[r2SCAN meta-GGA] La5Pt2Al3 (space group Cmcm, No. 63): states at the Fermi level = 0.80 per eV per atom
[r2SCAN meta-GGA] PtAuSn2 (space group P-3m1, No. 164): states at the Fermi level = 0.45 per eV per atom